Simulation summary

compound, space group, system, theory, remark, result
Ir, "Fm-3m, no. 225", "fluorine diffusing interstitially, HF and H2 partial pressures of 1 bar each, dilute-solution approximation, compound formation neglected", PBEsol + harmonic transition-state theory on rescaled r²SCAN geometries and vibrations, not checked against measurements, log10 permeability in atoms/(m·s) at 100 °C -98.5; log10 permeability in atoms/(m·s) at 400 °C -46.5; log10 permeability in atoms/(m·s) at 800 °C -22.4
C, Fd-3m, "Y on C's site, charge -1, atom: C with 3 C at 1.47 Å and 1 Y at 1.99 Å, 2.0 Å from the defect", HSE06 ΔSCF on r²SCAN geometries, such values missed their lab check, ΔEB(C 1s) relative to the perfect crystal -3.87 eV
unsupported 6-cation-layer (001) slab cleaved from ferroelectric o-ZrO2 (Pca21), -, "27 Å² surface cell with NH occupying 2 of the O sites on each side, polar along [001], faces identified by polarization as cut", PBEsol on r²SCAN+rVV10 geometries, "not checked against measurements; the film left that phase as it relaxed, and what it became depends on the search; rough, as the bare film leaves this phase", "energy of reaction of the bare film with NH3 to release H2O, per O replaced by NH (exothermic if negative) 0.955 eV"
Mo3Al, Pm-3n, "interstitial O, most stable site, O next to 1 Al and 3 Mo", r2SCAN, -, nearest O–Al separation 1.72 angstrom; nearest O–Mo separation 1.97 angstrom; shortest distance from O to any Al site of the undistorted host lattice 1.42 angstrom
non-crystalline InGaZnO4, -, "O atom (bonded to 1 In and 2 Ga; 3.97 Å from the defect) at interstitial H (charge -1; as a hydroxyl; nearest metals Ga at 2.5 Å, Ga at 2.5 Å, Ga at 2.8 Å, Ga at 2.9 Å and In at 3.0 Å)", HSE06 on r²SCAN geometries, "such values missed their lab check; a learned potential made the glass; metals trap two of the electrons, and in HSE06 such forms are almost never as stable as charge +1; includes a lasting rearrangement of the glass", ¹⁷O quadrupolar coupling constant C_Q 5.49 MHz
MoP, P-6m2, "dissolved Cu, rich limits set by the pure elements or spontaneous vacancies, ignoring other compounds", r2SCAN, this method missed its lab check; this route is in doubt, "Q (V_Mo mechanism, equilibrium, Mo-rich, from the most stable site) 7.13 eV; P-rich equilibrium activation enthalpy of diffusion via V_Mo, with its most stable site as the zero of energy 4.57 eV"
zinc-blende BAs, -, F_As, HSE06, -, E(1+/0) - E_VBM 0.62 eV; donor ionization energy (1+/0) 1.21 eV; acceptor ionization energy (0/1-) 1.22 eV; E_CBM - E(0/1-) 0.61 eV
gas-phase reaction CoCp(CO)2 → Co(CO)2 + Cp, -, -, a collision-limit estimate on PBE0-D3(BJ) with Lindemann falloff, not checked against measurements, log10 of the upper-bound first-order rate constant (s⁻¹) at 300 °C under 100 Pa of N2 -10.4